First-principles data

We ran DFT-PBEsol on AuCuIn$_{2}$O$_{4}$ (C2/m) (-1.6% uniaxial strain along [100]) and found that its calculated VBM–CBM gap is 0.26 eV.